DFT results

When GaN (P63mc) (hexagonal wurtzite, tensile loading parallel to [10-10], cell otherwise free to deform) is calculated with DFT (r2SCAN), the true tensile stress (at 15% tensile strain) is 37.2 GPa, the true tensile stress (at 17.5% tensile strain) is 39.6 GPa, the true tensile stress (at 20% tensile strain) is 38.9 GPa and the true tensile stress (at 22.5% tensile strain) is 25.5 GPa.